First-principles data

## Si9O2N6 in P21
HSE results
theoretical band-gap energy: 2.60 eV

## SrCaLaCu2ZnSi3 in Ama2, temperature: 1200
PET-MAD, by classical dynamics at 300 K results
linear thermal expansion coefficient at 300 K from molecular dynamics with a universal interatomic potential: 13.0 ppm/°C